formula; symmetry; case; method; remark; result
corundum aluminum oxide; -; diffusion of interstitial bromine, charge state +1; DFT (r2SCAN); -; ΔEm for 3D migration 1.52 eV
MgO; -; Li migration by the vacancy mechanism, rock-salt, on Mg's site, paired with a vacancy of Mg, charge -3; RPA+ on r2SCAN's orbitals; "The guest and the vacancy have formal charges of one sign, so they may repel, and be kept together only by the definition; this method missed its lab check"; ΔEm for three-dimensional migration 1.43 eV
rocksalt zirconium mononitride; -; V_{Zr}-mediated Sn_{Zr} diffusion; DFT (r2SCAN); -; "ΔEm for 3D migration 3.81 eV; energy of the highest saddle point for an impurity jump 1.56 eV"
cubic LaY3O6; No. 206; diffusion of interstitial lanthanum, ion charge: 3, path: the easiest; r2SCAN on a learned potential's paths; -; migration energy barrier 1.04 eV